Nb2Te [#12] by r2SCAN -> net magnetization 0.00 μB/atom
1T-ZrTe2 [P-3m1] by r2SCAN+rVV10 -> principal plasma energy ratio ħω_p,mid/ħω_p,max 1, solar absorptance of a flat surface 57 %, visible light transmission (VLT) at 200 nm film thickness 0.00 %, plasmonic figure of merit −ε′/ε″ at 555 nm 0.00, reflectance R at λ = 555 nm 36 %, reflectance difference between polarizations at 555 nm 12 points
ScHfN2 [#194] by r2SCAN (remark: the magnetic order is undecided) -> net magnetization 0.05 μB/atom
Y3PbC [#221] by r2SCAN -> bulk modulus 83 GPa
TbScO3 [Pnma] by r2SCAN with the gap of HSE06, with independent particles -> extinction coefficient k of the film at 193 nm 0.04, index of refraction of the film at 193 nm 2.70
B33 ZrNi [Cmcm] by r2SCAN -> shear modulus G 39 GPa, elastic modulus (E) 107 GPa
TbCuO2 [R-3m] by r2SCAN -> shear modulus G 35 GPa, elastic modulus (E) 97 GPa
SmAu2Si2 [#139] by r2SCAN, from the optical spectrum -> conduction-electron plasma energy 5.15 eV
In2SiO5 [Pnnm] by HSE06 -> net magnetization 0.00 μB/atom
ZnAl2Se2S2 [#5] by phonons at Γ and the response to a field (r2SCAN+rVV10) -> zero-frequency dielectric constant ε(0) given to AMSET 7.9, effective phonon energy for polar optical scattering 41 meV
Sr3Sc4O9 [#146] by G₀W₀@r2SCAN, with spin-orbit coupling where it matters, at 300 K -> G0W0 hole density-of-states effective mass 5.65 mₑ
CdAsP [#33] by DD-r2SCANH with spin-orbit coupling -> DD-r2SCANH minimum direct gap minus fundamental gap 0.13 eV
Ag2CdSnTe4 [#121] by HSE06 -> theoretical band-gap energy 0.59 eV
Sc4As3S [#65] by linear response in r2SCAN -> electron-phonon coupling constant 0.19
Zr4CN3 [#166] by phonons alone in r2SCAN, at 300 K -> conduction-electron mean free path at 300 K calculated with r2SCAN plus any correction for spin-orbit interaction 5.9 nm, intrinsic (phonon-limited) resistivity ρ at 300 K 16.95 μΩ-cm
MnVO4 [#74] by HSE06 -> mean atomic volume 10.7 Å3/atom